| formula | symmetry | case | theory | remark | surface energy σ [J/m2] |
|---|---|---|---|---|---|
| Bi2FeMoO7 | P41 | (101) slab | r²SCAN+rVV10 | may be polar | 0.80 |
| NbFe2 | P6222 | (11-20) slab | r²SCAN+rVV10 | - | 2.57 |
| KNaHgSn | P21/m | (100) surface | r²SCAN+rVV10 | - | 0.35 |
| Zr2(CN2)N2 | P21/c | (21-1) slab | r²SCAN | - | 0.95 |
| AgSbTe | P3m1 | (10-13) slab | r²SCAN+rVV10 | - | 0.38 |
| Ca3CuNi2N3 | Cccm | (001) slab | GGA-PBEsol | - | 1.38 |
| Y6Rh5Cu | Cmmm | (112) slab | r²SCAN | - | 1.31 |
| Ni4GeAs | Pnma | (001) slab, spin-restricted | r²SCAN | - | 1.31 |